DFT results

| Crystal | Space group | Case | Method | Remark | Result |
|---|---|---|---|---|---|
| Hf2ZrIrAu2Al3 | Amm2, No. 38 | (010) surface, 5.8 Å film | WC | - | calculated band gap 0.00 eV |
| Li2TlAsSe3S | Cm, No. 8 | - | HSE06 | - | hole mass (harmonic mean over directions) 0.472 m_e; energy of mixing from Li2TlAsS4 and Li2TlAsSe4 in the I-42m structure 1.714 meV/atom |
| Ta2W2Mo | R-3m, No. 166 | (0001) surface, 13.7 Å film | PBEsol | - | work function 3.84 eV |
| CuNi2TeO6 | R3, No. 146 | point defect Bi(Cu), 1 in 4 | r2SCAN | - | net spin moment of the cell 2 μB; largest spin moment on one atom 1.654 μB |
| Bi4Se4I3Cl | Pm, No. 6 | - | WC | - | hole mass (harmonic mean over directions) 1.046 m_e |
| SnZn2Sb2 | I4cm, No. 108 | - | PBEsol | - | volume 24.6 Å³/atom |
| Sc4Ag2CuAl | R-3m | neutral Sc vacancy (8-fold site), 32-atom cell | HSE12s | - | density of states within about 0.4 eV of the Fermi level 0.579 states/eV per atom |
| Zr4C2NO | Cmmm, No. 65 | - | BEEF-vdW | - | elastic Debye temperature 654.1 K |
| WCr4 | I4/m | (110) surface, 9.2 Å film | LDA | doubtful: it includes the strain energy of another functional's geometry | surface energy 3.71 J/m2 |
| PtNi2Ag3O6 | C2/m, No. 12 | (010) surface, 9.0 Å film | HSE06 | - | largest spin moment on one atom 1.610 μB |
| rock-salt HfN | Fm-3m | Li substituting for Hf, 12.5% Li | r2SCAN | - | lattice constant a 4.488 Å; mean distance from the doped site to its 6 nearest neighbours 2.277 Å; change in volume per atom -1.568 % |
| BaMnP2Se8 | P-3, No. 147 | - | r2SCAN | - | lattice constant a 6.225 Å; lattice constant c 9.046 Å; density 4.846 g/cm³; mean distance to the nearest neighbour 2.355 Å; shortest distance between two atoms 2.160 Å |